DFT results

crystal  space group  system  method  result
Fe$_4$Pt$_5$  I4/mmm  -  v2-sregTM  density of states within about 0.2 eV of the Fermi level 1.029 states/eV per atom; spin polarisation near the Fermi level -58.25 %; largest spin moment on one atom 3.052 μB
Ba$_2$Au$_2$Sn  Immm  -1.5% biaxial strain in the (100) plane  HSE06  density of states within about 0.2 eV of the Fermi level 0.247 states/eV per atom; energy relative to the unstrained cell 2.981 meV/atom; mean in-plane stress, positive in tension -1.105 GPa
Pt$_6$Al$_2$B  Fm$\bar{3}$m  -  LDA (VWN)  density of states within about 0.2 eV of the Fermi level 0.476 states/eV per atom
Si5CGe4  I-4m2  -  PBEsol  density of states within about 0.2 eV of the Fermi level 0.087 states/eV per atom
Ru$_3$Ga  I4/mmm  on the lattice of Mn3Ga  PBEsol  density of states within about 0.2 eV of the Fermi level 1.147 states/eV per atom; mean Fermi velocity 3.433 10⁵ m/s
Ti2Rh2Co3Ni  Fmmm  +1.2% uniaxial strain along [001]  rev-vdW-DF2  density of states within about 0.2 eV of the Fermi level 1.149 states/eV per atom
Ti2Mo2Ru  I4/mmm  -  mBEEF  density of states within about 0.2 eV of the Fermi level 0.462 states/eV per atom
ScMo$_5$  C2/m  at 12 GPa  r²SCAN  density of states within about 0.2 eV of the Fermi level 0.617 states/eV per atom
Sc2AuZnSi2  P-6m2  on the lattice of La2AuZnSi2  r²SCAN  density of states within about 0.2 eV of the Fermi level 0.612 states/eV per atom
SnPb$_4$Ge$_5$  R3m  -  LDA  density of states within about 0.2 eV of the Fermi level 0.101 states/eV per atom
Ru$_2$PtNi  Cmmm  +1.6% biaxial strain in the (100) plane  HSE06  density of states within about 0.2 eV of the Fermi level 0.929 states/eV per atom; mean Fermi velocity 5.264 10⁵ m/s; energy relative to the unstrained cell 10.02 meV/atom; mean in-plane stress, positive in tension 6.976 GPa
NbF$_2$Cl$_2$  P2/c  at 4.5 GPa  r2SCAN+rVV10  density of states within about 0.2 eV of the Fermi level 0.905 states/eV per atom